DFT results

When an O atom (bonded to 2 Ga and 1 Zn at 1.83 to 1.94 Å) (the lower in coupling of 2 such) in amorphous In-Ga-Zn oxide (In:Ga:Zn = 3:1:2) (defect-free, quenched sample 4) is calculated with r²SCAN with semicore states (remark: such values missed their lab check; a learned potential made the glass), the ¹⁷O QCC (C_Q) is 4.91 MHz.
When an O atom (bonded to 2 In and 1 Ga; 3.58 Å from the defect) at interstitial H (charge +1; as a hydroxyl; nearest metals In at 2.6 Å, In at 2.6 Å, In at 2.9 Å, Ga at 3.1 Å and In at 3.1 Å) in InGaZnO4 (amorphous, low density, 5.24 g/cm³) is calculated with DFT-r2SCAN (remark: such values missed their lab check; a learned potential made the glass), the ¹⁷O QCC (C_Q) is 2.85 MHz and the asymmetry parameter of the nuclear quadrupole interaction is 0.32.